Simulation summary

Q: What does r2SCAN+rVV10 give for one HF molecule in organosilicate glass (SiCOH) with CH3/Si = 1/3 (Si<sub>30</sub>C<sub>10</sub>O<sub>55</sub>H<sub>30</sub> model) (at the bottleneck in one periodic cell, closest contact 2.10 Å between F of the gas and H of the glass, opening centred 1.83 Å from the nearest atom of the undisturbed structure) (remark: the glass is a bond-switching model; the gas only turns or shifts at the saddle; a lower path may be missing)?
A: The length of the hop over the barrier is 0.7 Å, the largest net move of an atom of the glass in the hop over the barrier is 0.3 Å, the barrier of that single hop from its shallower side (at coarser settings) is 0.06 eV and the barrier of that single hop from its deeper side (at coarser settings) is 0.06 eV.

Q: What does r2SCAN+rVV10 give for one NO molecule in methylated silica glass (SiCOH) with three Si atoms for every two methyl groups (simulation cell Si<sub>27</sub>C<sub>18</sub>O<sub>45</sub>H<sub>54</sub>) (at the bottleneck in one periodic cell, closest contact 2.47 Å between O of the gas and H of the glass, opening centred 1.58 Å from the nearest atom of the undisturbed structure) (remark: the glass is a bond-switching model; the search can miss sites where the gas takes an electron or reacts)?
A: The length of the hop over the barrier is 3.6 Å, the largest net move of an atom of the glass in the hop over the barrier is 1.3 Å, the barrier of that single hop from its shallower side (at coarser settings) is 0.01 eV and the barrier of that single hop from its deeper side (at coarser settings) is 0.28 eV.

Q: What does r2SCAN+rVV10 give for one He atom in non-crystalline HfSiO<sub>4</sub> (at one supercell's bottleneck, ringed by 4 Hf, 2 Si and 6 O atoms and centred 2 Å from the nearest atom of the empty host, with a closest He–O contact of 2.29 Å) (remark: a learned potential made the glass)?
A: The length of the hop over the barrier is 2.8 Å, the largest net move of an atom of the glass in the hop over the barrier is 0.1 Å, the barrier of that single hop from its shallower side (at coarser settings) is 0.09 eV and the barrier of that single hop from its deeper side (at coarser settings) is 0.23 eV.

Task: estimate the r2SCAN+rVV10 result for one Ne atom in Si<sub>32</sub>C<sub>16</sub>O<sub>48</sub>H<sub>32</sub> model of organosilicate glass (SiCOH) in which one bridge in four is CH<sub>2</sub> (at one supercell's bottleneck, ringed by 7 Si and 7 O atoms and centred 2.46 Å from the nearest atom of the empty host, with a closest Ne–O contact of 2.57 Å) (remark: the glass is a bond-switching model).
Answer: length of the hop over the barrier 4.6 Å, largest net move of an atom of the glass in the hop over the barrier 0.1 Å, barrier of that single hop from its shallower side (at coarser settings) 0.18 eV and barrier of that single hop from its deeper side (at coarser settings) 0.20 eV

Task: estimate the r2SCAN+rVV10 result for one CO2 molecule in a-C:H with 36 at.% H (modeled as C<sub>96</sub>H<sub>54</sub>) (at the bottleneck of one cell, 17-membered C ring, centered 1.46 Å from the nearest atom of the unperturbed glass, shortest contact O–H 1.98 Å) (remark: the glass is a bond-switching model; for the intact gas, which may also react with the glass).
Answer: length of the hop over the barrier 4.4 Å, largest net move of an atom of the glass in the hop over the barrier 1.2 Å, barrier of that single hop from its shallower side (at coarser settings) 0.17 eV and barrier of that single hop from its deeper side (at coarser settings) 1.57 eV

Q: What does r2SCAN+rVV10 give for one triplet O2 molecule in SiO<sub>2</sub> glass with six Si atoms per OH group (represented by Si<sub>36</sub>O<sub>75</sub>H<sub>6</sub>) (at the bottleneck of one simulation cell, centered 2.37 Å from the nearest atom of the unperturbed glass, shortest guest–host contact O···O 2.64 Å) (remark: the glass is a bond-switching model; the search can miss sites where the gas takes an electron or reacts)?
A: The length of the hop over the barrier is 5.3 Å, the largest net move of an atom of the glass in the hop over the barrier is 0.2 Å, the barrier of that single hop from its shallower side (at coarser settings) is 0.18 eV and the barrier of that single hop from its deeper side (at coarser settings) is 0.44 eV.

Q: What does r2SCAN+rVV10 give for one N2 molecule in non-crystalline ZrO<sub>2</sub> (at the bottleneck in one periodic cell, closest contact 2.03 Å between N of the gas and O of the glass, opening centred 1.51 Å from the nearest atom of the undisturbed structure) (remark: a learned potential made the glass; for the intact gas, which may also react with the glass; one of the path's saddles is unconfirmed, so the barrier may be too low; a lower path may be missing)?
A: The length of the hop over the barrier is 0.9 Å, the largest net move of an atom of the glass in the hop over the barrier is 0.4 Å, the barrier of that single hop from its shallower side (at coarser settings) is 0.20 eV and the barrier of that single hop from its deeper side (at coarser settings) is 0.74 eV.

Task: estimate the r2SCAN+rVV10 result for one H2 molecule in Si<sub>28</sub>B<sub>24</sub>N<sub>54</sub>C<sub>8</sub>H<sub>10</sub> model of amorphous SiBCN with 8 at.% hydrogen (at one cell's bottleneck, in a ring of 3 Si, 4 B, 1 C and 6 N atoms, centred 1.54 Å from the nearest atom of the undisturbed glass, closest contact H to H 1.79 Å) (remark: the glass is a bond-switching model; for the intact gas, which may also react with the glass).
Answer: length of the hop over the barrier 9.8 Å, largest net move of an atom of the glass in the hop over the barrier 0.0 Å, barrier of that single hop from its shallower side (at coarser settings) 0.77 eV and barrier of that single hop from its deeper side (at coarser settings) 0.78 eV

Q: What does r2SCAN+rVV10 give for one HCl molecule in amorphous SiC:H dielectric whose H atomic fraction is 42% (represented by Si<sub>40</sub>C<sub>44</sub>H<sub>60</sub>) (at the bottleneck of one simulation cell, centered 1.55 Å from the nearest atom of the unperturbed glass, shortest guest–host contact H···H 1.39 Å) (remark: the glass is a bond-switching model; for the intact gas, which may also react with the glass)?
A: The length of the hop over the barrier is 3.9 Å, the largest net move of an atom of the glass in the hop over the barrier is 0.7 Å, the barrier of that single hop from its shallower side (at coarser settings) is 0.29 eV and the barrier of that single hop from its deeper side (at coarser settings) is 0.97 eV.

Task: estimate the r2SCAN+rVV10 result for one He atom in non-crystalline Ta<sub>2</sub>O<sub>5</sub> (at one supercell's bottleneck, ringed by 5 Ta and 5 O atoms and centred 1.84 Å from the nearest atom of the empty host, with a closest He–O contact of 2.37 Å) (remark: a learned potential made the glass).
Answer: length of the hop over the barrier 5.4 Å, largest net move of an atom of the glass in the hop over the barrier 0.1 Å, barrier of that single hop from its shallower side (at coarser settings) 0.26 eV and barrier of that single hop from its deeper side (at coarser settings) 0.33 eV

Task: estimate the r2SCAN+rVV10 result for one N2 molecule in B- and P-doped silica glass with B:P:Si = 3:2:14 (simulated as Si<sub>28</sub>B<sub>6</sub>P<sub>4</sub>O<sub>75</sub>) (at the diffusion bottleneck of one model cell, within a ring of 9 silicon, 2 boron and 11 oxygen atoms, centred 1.99 Å from the nearest atom of the undistorted glass, with a closest contact of 2.56 Å between N and B) (remark: the glass is a bond-switching model).
Answer: length of the hop over the barrier 4.4 Å, largest net move of an atom of the glass in the hop over the barrier 0.9 Å, barrier of that single hop from its shallower side (at coarser settings) 0.35 eV and barrier of that single hop from its deeper side (at coarser settings) 0.62 eV

Task: estimate the r2SCAN+rVV10 result for one He atom in amorphous Si4O5N2 (at one cell's bottleneck, in a ring of 8 Si, 3 N and 5 O atoms, centred 1.98 Å from the nearest atom of the undisturbed glass, closest contact He to O 2.21 Å) (remark: a learned potential made the glass).
Answer: length of the hop over the barrier 7.8 Å, largest net move of an atom of the glass in the hop over the barrier 0.0 Å, barrier of that single hop from its shallower side (at coarser settings) 0.46 eV and barrier of that single hop from its deeper side (at coarser settings) 0.48 eV